[DFT-PBEsol] Fe₄PtPdNi₂ [Pmm2, no. 25], under biaxial strain of -4.5% in the (100) plane, other dimensions fixed: net magnetization = 1.50 μB/atom
[rSCAN] TiZr2Al [Fm-3m], on the lattice of HfZr2Al: net magnetization = 0.63 μB/atom
[WC] CoNiGe [P3m1, no. 156], using the PdNiGe cell parameters: net magnetization = 0.35 μB/atom
[rSCAN] IrCo₂ [Immm, no. 71]: net magnetization = 0.00 μB/atom
[DFT-r2SCAN] Mn₃Co₃Pt₂ [P4mm, no. 99], biaxially strained by +1% in the (001) plane (remark: not the ground state): net magnetization = 2.27 μB/atom
[DFT-r2SCAN] CrVSe4 [Imma], at 2 GPa: net magnetization = 0.57 μB/atom
[DFT-r2SCAN] KBiRu₂O₆ [Imm2, no. 44], ε = -4.5% along [001], all other strain components zero: net magnetization = 0.40 μB/atom
[DFT-PBE] TmYAg₂ [Fm3̄m, no. 225], biaxially strained by -0.75% in the (111) plane: net magnetization = 0.33 μB/atom